Computed values

Sn5GeO12 (Pmmm, orthorhombic), (131) slab by r2SCAN+rVV10 => surface energy per unit area 1.7 J/m^2
KZn(NH2)2F (Cmcm, orthorhombic) by HSE06 => total magnetic moment per atom 0.0 μB per atom
K3GdSc2O6 (C2/m, monoclinic), (001) slab by r2SCAN => surface energy per unit area 0.8 J/m^2
Ac4Be3O9 (P2_1, monoclinic) by r2SCAN => theoretical band gap E_g 4.1 eV